DFT results

With transition-state theory on rev-vdW-DF2//r2SCAN+rVV10, we obtain for H2O adsorbed on a full inhibitor layer of acetic acid (bound by AcOH + NH2* → C2H3O2* + NH3; 4.3 per nm²) on a-Si3N4 slab terminated by NH2 (4.3 nm⁻²) and NH (4.3 nm⁻²) (1.16 nm² supercell) (remark: r2SCAN+rVV10 missed its lab check on layers' densities and losses; one patch of a glass that a learned potential made; the slab has a lower form) an Arrhenius parameter E_a of molecular desorption at 250 °C of 0.45 eV, a common logarithm of k_des in s⁻¹ for the molecularly adsorbed species leaving intact at 150 °C of 10.5, a common logarithm of k_des in s⁻¹ for the molecularly adsorbed species leaving intact at 250 °C of 11.5, a common logarithm of k_des in s⁻¹ for the molecularly adsorbed species leaving intact at 350 °C of 12.2 and a common logarithm of k_des in s⁻¹ for the molecularly adsorbed species leaving intact at 450 °C of 12.7.
With transition-state theory on r2SCAN+rVV10, we obtain for methoxo(methyl)bis(methylcyclopentadienyl)hafnium adsorbed on methylated a-SiO2 (SiOCH model) with 2.8 Si-CH3 and 1.4 OH per nm² (1.45 nm² supercell) (remark: not checked against measurements; one patch of a glass that a learned potential made; the slab may have a lower form) an Arrhenius parameter E_a of molecular desorption at 250 °C of 0.97 eV, a log10 of the frequency factor for molecular desorption in s⁻¹ at 250 °C of 20.4, a common logarithm of k_des in s⁻¹ for the molecularly adsorbed species leaving intact at 150 °C of 8.8, a common logarithm of k_des in s⁻¹ for the molecularly adsorbed species leaving intact at 250 °C of 11.0 and a common logarithm of k_des in s⁻¹ for the molecularly adsorbed species leaving intact at 350 °C of 12.5.